Computed values

compound	symmetry	theory	result
InWO2	C2/m	r2SCAN+U	2p-projected electron count per O site in the occupied bands 5.0; E_F-referenced center of mass of the occupied O 2p partial DOS -5.16 eV
HgBaK₂Sb₂	Pmc2₁, No. 26	r2SCAN+rVV10	3p-projected electron count per K site in the occupied bands 6.0; mean energy of the filled potassium 3p states measured from the valence band edge -15.04 eV; 5p-projected electron count per Ba site in the occupied bands 6.0; mean energy of the filled barium 5p states measured from the valence band edge -13.42 eV; 5d-projected electron count per Hg site in the occupied bands 10; mean energy of the filled mercury 5d states measured from the valence band edge -7.01 eV
Ir₅RhCr₂	Amm2, No. 38	r²SCAN	3d-projected electron count per Cr site in the occupied bands 5.0; E_F-referenced center of mass of the occupied Cr 3d partial DOS -2.47 eV; 4d-projected electron count per Rh site in the occupied bands 8.2; E_F-referenced center of mass of the occupied Rh 4d partial DOS -3.54 eV; 5d-projected electron count per Ir site in the occupied bands 7.8; E_F-referenced center of mass of the occupied Ir 5d partial DOS -3.93 eV
SnBeAg₂S₄	I4̄, No. 82	r²SCAN	4d-projected electron count per Ag site in the occupied bands 9.8; mean energy of the filled silver 4d states measured from the valence band edge -2.88 eV; 5s-projected electron count per Sn site in the occupied bands 1.2; mean energy of the filled tin 5s states measured from the valence band edge -8.51 eV; 5p-projected electron count per Sn site in the occupied bands 1.9; 3p-projected electron count per S site in the occupied bands 4.7
AuAgCu₄	F4̄3m, No. 216	r²SCAN	3d-projected electron count per Cu site in the occupied bands 9.8; E_F-referenced center of mass of the occupied Cu 3d partial DOS -2.81 eV; 4d-projected electron count per Ag site in the occupied bands 9.9; E_F-referenced center of mass of the occupied Ag 4d partial DOS -4.79 eV; 5d-projected electron count per Au site in the occupied bands 9.8; E_F-referenced center of mass of the occupied Au 5d partial DOS -4.57 eV
Sn₂GaLa₂	C2/m, No. 12	r²SCAN	5d-projected electron count per La site in the occupied bands 2.1; E_F-referenced center of mass of the occupied La 5d partial DOS -1.93 eV; 4f-projected electron count per La site in the occupied bands 0.1; E_F-referenced center of mass of the occupied La 4f partial DOS -1.33 eV; 4s-projected electron count per Ga site in the occupied bands 1.1; E_F-referenced center of mass of the occupied Ga 4s partial DOS -6.57 eV
Pa₂SrN₄	Cmcm, No. 63	r²SCAN	6d-projected electron count per Pa site in the occupied bands 2.0; mean energy of the filled protactinium 6d states measured from the valence band edge -2.76 eV; 5f-projected electron count per Pa site in the occupied bands 1.6; mean energy of the filled protactinium 5f states measured from the valence band edge -1.52 eV; 2p-projected electron count per N site in the occupied bands 3.9; mean energy of the filled nitrogen 2p states measured from the valence band edge -1.94 eV
Ca2Ir3Ga5	Ibam	r²SCAN	5d-projected electron count per Ir site in the occupied bands 8.2; E_F-referenced center of mass of the occupied Ir 5d partial DOS -2.61 eV; 4s-projected electron count per Ga site in the occupied bands 1.2; E_F-referenced center of mass of the occupied Ga 4s partial DOS -6.57 eV; 4p-projected electron count per Ga site in the occupied bands 2.3; E_F-referenced center of mass of the occupied Ga 4p partial DOS -3.28 eV
Ga₂InRuBa	P4/mmm, No. 123	r²SCAN	5p-projected electron count per Ba site in the occupied bands 5.9; E_F-referenced center of mass of the occupied Ba 5p partial DOS -14.18 eV; 4d-projected electron count per Ru site in the occupied bands 7.5; E_F-referenced center of mass of the occupied Ru 4d partial DOS -2.77 eV; 5s-projected electron count per In site in the occupied bands 1.3; E_F-referenced center of mass of the occupied In 5s partial DOS -5.77 eV
C14H18N2O5Zn	C2/c	r2SCAN+rVV10	2p-projected electron count per C site in the occupied bands 2.8; mean energy of the filled carbon 2p states measured from the valence band edge -5.49 eV; 2p-projected electron count per O site in the occupied bands 4.8; mean energy of the filled oxygen 2p states measured from the valence band edge -3.88 eV
TaPd9In2	P4/mmm	r²SCAN	5d-projected electron count per Ta site in the occupied bands 3.6; E_F-referenced center of mass of the occupied Ta 5d partial DOS -3.40 eV; 4d-projected electron count per Pd site in the occupied bands 9.3; E_F-referenced center of mass of the occupied Pd 4d partial DOS -2.84 eV; 5s-projected electron count per In site in the occupied bands 1.2; E_F-referenced center of mass of the occupied In 5s partial DOS -5.75 eV
In₂BiTeO₈	Cmmm, No. 65	r²SCAN	5p-projected electron count per In site in the occupied bands 0.7; E_F-referenced center of mass of the occupied In 5p partial DOS -4.53 eV; 5s-projected electron count per Te site in the occupied bands 0.7; E_F-referenced center of mass of the occupied Te 5s partial DOS -10.76 eV; 5p-projected electron count per Te site in the occupied bands 1.2; E_F-referenced center of mass of the occupied Te 5p partial DOS -6.62 eV
PtRu₂Nb	P4/mmm, No. 123	r²SCAN	4d-projected electron count per Nb site in the occupied bands 4.1; E_F-referenced center of mass of the occupied Nb 4d partial DOS -3.06 eV; 4d-projected electron count per Ru site in the occupied bands 7.2; E_F-referenced center of mass of the occupied Ru 4d partial DOS -2.56 eV; 5d-projected electron count per Pt site in the occupied bands 8.7; E_F-referenced center of mass of the occupied Pt 5d partial DOS -4.20 eV
Cu₂Rh₂LaB	Cmm2, No. 35	r²SCAN	5d-projected electron count per La site in the occupied bands 2.2; E_F-referenced center of mass of the occupied La 5d partial DOS -2.86 eV; 4f-projected electron count per La site in the occupied bands 0.2; E_F-referenced center of mass of the occupied La 4f partial DOS -2.20 eV; 4d-projected electron count per Rh site in the occupied bands 8.3; E_F-referenced center of mass of the occupied Rh 4d partial DOS -2.82 eV
FeSrOSe	Pnma, No. 62	r²SCAN	3d-projected electron count per Fe site in the occupied bands 6.3; mean energy of the filled iron 3d states measured from the valence band edge -2.94 eV; 2p-projected electron count per O site in the occupied bands 5.2; mean energy of the filled oxygen 2p states measured from the valence band edge -4.70 eV; 4p-projected electron count per Se site in the occupied bands 5.2; mean energy of the filled selenium 4p states measured from the valence band edge -3.07 eV
Sc6Fe2Zn	Immm	r²SCAN	3d-projected electron count per Sc site in the occupied bands 1.9; E_F-referenced center of mass of the occupied Sc 3d partial DOS -1.25 eV; 3d-projected electron count per Fe site in the occupied bands 6.9; E_F-referenced center of mass of the occupied Fe 3d partial DOS -2.30 eV; 3d-projected electron count per Zn site in the occupied bands 9.9; E_F-referenced center of mass of the occupied Zn 3d partial DOS -6.91 eV
In₃HgIr	Pm3̄m, No. 221	r²SCAN	5p-projected electron count per In site in the occupied bands 1.8; E_F-referenced center of mass of the occupied In 5p partial DOS -3.27 eV
Sc₃AsP₂	Pnma, No. 62	r²SCAN	3d-projected electron count per Sc site in the occupied bands 1.8; 4s-projected electron count per As site in the occupied bands 1.6; E_F-referenced center of mass of the occupied As 4s partial DOS -10.70 eV; 4p-projected electron count per As site in the occupied bands 4.0; E_F-referenced center of mass of the occupied As 4p partial DOS -2.58 eV; 3p-projected electron count per P site in the occupied bands 4.1
Na₂H₂P₂O₆·6H₂O	C2/c, No. 15	r2SCAN+rVV10	1s-projected electron count per H site in the occupied bands 0.4; mean energy of the filled hydrogen 1s states measured from the valence band edge -6.77 eV; 3p-projected electron count per P site in the occupied bands 1.5; mean energy of the filled phosphorus 3p states measured from the valence band edge -5.15 eV; 2p-projected electron count per O site in the occupied bands 5.0; mean energy of the filled oxygen 2p states measured from the valence band edge -3.25 eV
PuAcLiTe₃	P2₁/m, No. 11	r2SCAN+rVV10	6d-projected electron count per Ac site in the occupied bands 2.0; 5f-projected electron count per Ac site in the occupied bands 0.4; mean energy of the filled actinium 5f states measured from the valence band edge -4.00 eV; 6d-projected electron count per Pu site in the occupied bands 2.0; 5f-projected electron count per Pu site in the occupied bands 5.7; mean energy of the filled plutonium 5f states measured from the valence band edge -0.55 eV
Rh₂Y₃	R3̄, No. 148	r²SCAN	4d-projected electron count per Y site in the occupied bands 1.9; E_F-referenced center of mass of the occupied Y 4d partial DOS -2.20 eV; 4d-projected electron count per Rh site in the occupied bands 8.5; E_F-referenced center of mass of the occupied Rh 4d partial DOS -2.51 eV
NiTi₆Ge₂	P6̄2m, No. 189	r²SCAN	4p-projected electron count per Ge site in the occupied bands 3.3; E_F-referenced center of mass of the occupied Ge 4p partial DOS -3.00 eV
RhCoTi₆	I4/mmm, No. 139	r²SCAN	3d-projected electron count per Ti site in the occupied bands 2.9; E_F-referenced center of mass of the occupied Ti 3d partial DOS -1.38 eV; 3d-projected electron count per Co site in the occupied bands 7.8; E_F-referenced center of mass of the occupied Co 3d partial DOS -2.34 eV; 4d-projected electron count per Rh site in the occupied bands 8.3; E_F-referenced center of mass of the occupied Rh 4d partial DOS -3.60 eV
Ta₂LiH₆	C2/m, No. 12	r²SCAN	5d-projected electron count per Ta site in the occupied bands 4.2; E_F-referenced center of mass of the occupied Ta 5d partial DOS -3.60 eV; 1s-projected electron count per H site in the occupied bands 1.2; E_F-referenced center of mass of the occupied H 1s partial DOS -6.16 eV